SiCl4(ads) on bare cubic-phase TaN(100), distorted (molecular adsorption, coverage 0.65 nm⁻²) was studied in rev-vdW-DF2 (remark: partly dissociated, with a bond stretched by over 18%; the thin slab distorts; the surface is metastable, as it has a lower form; at best metastable, as a reacted form is lower in r2SCAN+rVV10), where its shortest bond from adsorbate Cl to surface Ta equals 2.50 Å.